First-principles data

r2SCAN+rVV10 predicts that tetragonal zinc tin antimonide (ZnSnSb$_2$) (#115) has an absorption of a small sphere in water (400 to 700 nm) of 6.9 μm²/μm³ and an absorption of a small sphere in water (700 to 1350 nm) of 2.6 μm²/μm³.
r2SCAN+rVV10 gives triclinic C$_{11}$H$_{16}$N$_6$O$_6$ (#2) an electron mass (at 6° from c) of 7.2 m_e, an electron mass (at 6° from the normal to the ac plane) of 13 m_e and an electron mass (at 12° from a) of 34 m_e.